Computed values

At the rev-vdW-DF2 level, substitutional Sc at a site 1.5 Å below the W(100) surface shows a h_Sc above the clean-surface top atomic plane of -1.30 angstrom, a displacement Δr of Sc from its nominal lattice site of 0.18 angstrom, a d<sub>min</sub>(Sc–W) of 2.77 angstrom, a net Bader charge of Sc of 1.24 e and a maximum host-atom displacement of 0.52 angstrom.